r2SCAN ΔSCF on r2SCAN+rVV10 geometries gives a surface Mo atom (bonded to 10 Mo, and to 2 F and W of the adsorbate; 0.1 Å below the adsorbate-free surface's top heavy atom) beside intact adsorbed WF6 on bare Mo(110) (coverage 0.89 per nm²) (remark: its lab check passed, but had no case like this; partly dissociated, with a bond stretched by over 18%; at best metastable, as a reacted form is lower) a core-level Mo 3d5/2 binding energy (from the Fermi level, calibrated to one measured line) of 227.91 eV, a core-level Mo 3d5/2 binding-energy shift (relative to the substrate's own line) of 0.01 eV, an initial-state part of the Mo 3d5/2 shift (relative to the substrate's own line) of 0.05 eV and a final-state (screening) part of the Mo 3d5/2 shift (relative to the substrate's own line) of -0.04 eV.